Computed values

When a surface Zn atom (bonded to 3 O, and to 2 O of the adsorbate; level with the adsorbate-free surface's top heavy atom) beside reacted acetylacetone (enol) (split into C5H7O2 (on Zn) and H (on O)) on bare wurtzite ZnO(10-10) (coverage 0.75 per nm²) is calculated with PBEsol ΔSCF on r2SCAN+rVV10 geometries (remark: its calibration, in a metal, may not carry over; other products may be lower), the Zn 2p3/2 core-level binding energy (CLBE, from the surface's pre-adsorption vacuum level, aligned to one measured peak) is 1026.36 eV.